* GaInPt4Y2 in P-3m1: DFT (PBEsol) elastic constant C33 195.8 GPa, elastic constant C44 50.61 GPa, νH 0.367